Simulation summary

Formula  Space group  Case  Functional  Remark  Result
pair of neutral As and Lu atoms in vacuum  -  lowest state found, E(AB) − E(A) − E(B)  scalar-relativistic Hartree-Fock  not checked against measurements  interaction energy (1.4 Å apart) 34.29 eV; interaction energy (1.5 Å apart) 23.14 eV; interaction energy (1.6 Å apart) 15.62 eV; interaction energy (1.8 Å apart) 6.526 eV; interaction energy (2 Å apart) 1.979 eV; interaction energy (2.2 Å apart) 0.005 eV
InGaZnO4  P2/m  Sn on In's site next to Zn on Ga's site, Ga and Zn ordered in rows, charge +1, spin 1/2, on the In site with 6 O at a mean 2.19 Å, about Cs symmetry, nucleus: O with 1 Zn at 2.00 Å and 3 In at 2.16 to 2.17 Å, 2.89 Å from the atom with the most spin, mean of 2 alike  HSE06 hybrid DFT  the sign means little, as η is near 1  quadrupole coupling eQVzz/h of ¹⁷O 0.56 MHz; field-gradient asymmetry η 0.99